Calculated properties

## rhombohedral RuPt2Al4 [R-3m], Ag replacing Pt, 1/8 substitution
DFT (LDA) results
remark: doubtful
average DOS within approximately ±0.4 eV of the Fermi level: 0.224 states/eV per atom

## Si6C [R3m], neutral C-on-Si antisite (site 5 of 12), 42-atom cell
DFT (r2SCAN) results
average DOS within approximately ±0.4 eV of the Fermi level: 0.068 states/eV per atom